## bare Mo(110), reaction MoO2Cl2 → MoOCl2* + O* at a full inhibitor layer of methanethiol (bound by MeSH → CH3S* + ½ H2; 7.8 per nm²), 1.54 nm² cell, gas at 10 Pa
transition-state theory on rev-vdW-DF2//r2SCAN+rVV10 results
remark: not checked against measurements; from a constrained structure, not a true saddle; the adsorbed precursor is ionized, so this holds only at about one per cell; the product can fall back, so it assumes a further step that takes 1 s; the top may be a constrained point on the way into the layer; with estimated vibrations
log10 of the net turnover frequency in s⁻¹ at 250 °C, neglecting competing reactions: -3.0
log10 of the net turnover frequency in s⁻¹ at 400 °C, neglecting competing reactions: -5.5
log10 of the net turnover frequency in s⁻¹ at 550 °C, neglecting competing reactions: -7.1

## the gas-phase dissociative electron attachment e⁻ + Zr(NH2)3(NMe2) → Zr(NH2)3⁻ + NMe2
B2GP-PLYP-D3(BJ)//ωB97X-D3(BJ) results
remark: not checked against measurements
thermodynamic energy threshold E_thr at 0 K: 3.63 eV

## L12 scandium trialuminide, Ta atom occupying a Sc lattice site
r2SCAN results
remark: not checked against measurements
relaxation volume: -7.6 Å^3
biaxial strain coefficient of the formation energy, (001) plane, tensile strain positive: 71 meV/%
strain derivative of the defect formation energy under uniaxial tension along [100]: 29 meV/%

## (2×1) Si0.5Ge0.5(100) with one hydrogen atom chemisorbed on each atom of the surface dimers, etch step (*GeH)(*Si)2SiH + HCl(g) → (*GeH)(*Si)SiHCl + *SiH (HCl breaking the Si-Si back bond), silicon atom with starting bonds of 1.49 Å to hydrogen, 2.35 and 2.36 Å to silicon and 2.46 Å to germanium, losing the 2.36 Å bond, 1.22 nm² simulation cell
RPBE//r2SCAN+rVV10 results
remark: r2SCAN+rVV10 missed its lab check on barriers; a lower path may exist; one random arrangement of the alloy
activation energy from the adsorbed state: 1.61 eV
ΔE‡ measured from the separated reactants: 1.77 eV
energy barrier for the reverse reaction: 1.64 eV
overall reaction barrier, taken as the greatest climb from any state to one after it: 1.77 eV